With DFT (PBE), we obtain for CsCr2NSe2 [Pmm2] an E_f of -0.64 eV/atom.
Calculations on SrCa4O5 [I4/m] with HSE06 hybrid DFT yield an E_f of -2.93 eV/atom.
With DFT (PBE), we obtain for GaHf4Se4S4 [F-43m] an E_f of -1.26 eV/atom.
Calculations on Ba2OSe [R-3m] with r2SCAN meta-GGA yield an E_f of -2.44 eV/atom.
With r2SCAN meta-GGA, we obtain for MnFe3CoB5 [P21/m] an E_f of -0.28 eV/atom.
With r2SCAN meta-GGA, we obtain for Ni5Be5P [R3m] an E_f of -0.35 eV/atom.
Calculations on BaAl2S4 (barium thioaluminate) [Cccm] with DFT (PBE) yield an E_f of -1.51 eV/atom.
With r2SCAN meta-GGA, we obtain for MgPd2Cd [P4/mmm] (spin-unpolarized) an E_f of -0.59 eV/atom.
Calculations on CsTcO(OH)F2 [P21/m] with r2SCAN meta-GGA yield an E_f of -2.06 eV/atom.
With r2SCAN meta-GGA, we obtain for V6WOs [P4/mmm] an E_f of -0.24 eV/atom.
Calculations on LaPtSn [P63/mmc] with DFT-LDA yield an E_f of -0.99 eV/atom.
With r2SCAN meta-GGA, we obtain for CsBiTa2O7 [Amm2] an E_f of -2.59 eV/atom.
Calculations on Li3VO4 (lithium orthovanadate) [I-42m] with DFT (PBE) yield an E_f of -2.38 eV/atom.
Calculations on Hg2B2O5 [C2/c] with r²SCAN+rVV10 yield an E_f of -1.59 eV/atom.
With DFT (PBE), we obtain for RbMnFeF6 [Imma] an E_f of -2.44 eV/atom.
Calculations on Mg7ZrAu8 [Pm-3m] with r2SCAN meta-GGA yield an E_f of -0.60 eV/atom.